First-principles data

Formula, Space group, Case, Method, Remark, Result
Ga6AlBAs8, Pm, -, DFT-PBEsol, -, calculated largest energy gap near the Fermi level 0.277 eV; calculated HOMO-LUMO gap 0.277 eV
Sc3GaO6, Cmc21, "neutral Ga vacancy, 40-site supercell", DFT (LDA), -, total spin moment per cell 3 μB; maximum spin magnetic moment on a single atom 0.720 μB
Pt6Ni5Zn, Immm, "(001) surface, 17.2 Å film", DFT-PBEsol, -, electronic density of states near the Fermi level (within about 0.2 eV) 1.410 states/eV per atom; spin polarization around the Fermi energy -39.94 %; maximum spin magnetic moment on a single atom 0.742 μB
SrCa3Rh, P-1, -, DFT-PBEsol, without LO-TO splitting, highest-frequency Γ mode without LO–TO splitting 226 cm⁻¹
WSTe, -, "In dopant on a W site (6-fold site) in a sheet, 1 of 12 replaced", HISS, doubtful, conduction band minimum below the vacuum level 4.53 eV
TaCoSi, Pnma, "Ti substituting for Ta, 1 in 8", DFT-r2SCAN, -, substitution energy E_sub -0.31 eV
(100) FePt4 surface, I4/m, t_film = 12.2 Å, DFT-PBEsol, -, electronic density of states near the Fermi level (within about 0.2 eV) 1.243 states/eV per atom; spin polarization around the Fermi energy -2.93 %; maximum spin magnetic moment on a single atom 3.271 μB
CeCr2CSi2, P4/mmm, "neutral Cr vacancy, 24-site supercell", v2-sregTM, -, electronic density of states near the Fermi level (within about 0.4 eV) 0.960 states/eV per atom
In6GaNAs6, P1, "neutral As vacancy (site 4 of 6), 42-site supercell", DFT-PBEsol, -, calculated HOMO-LUMO gap 0.000 eV
zincblende ZnS, -, "Cr dopant on a Zn site, 1 of 16 replaced", DFT (LDA), -, total spin moment per cell 4 μB; maximum spin magnetic moment on a single atom 3.686 μB
Sr2Al7Si, P-4m2, "neutral Al vacancy (site 4 of 5), 40-atom supercell, referenced to the pure elements", DFT-PBEsol, -, energy of formation 0.24 eV
Na2TiNi2S4, C2/m, -, DFT-PBEsol, -, K0 62 GPa